When an interstitial O2 molecule in amorphous In-Ga oxide (In:Ga = 3:1) is calculated with DFT-HSE06 (remark: a learned potential made the glass; not checked against measurements, and a related check on crystals missed), the site-to-site standard deviation of the effective correlation energy U at void-adjacent sites is 0.38 eV.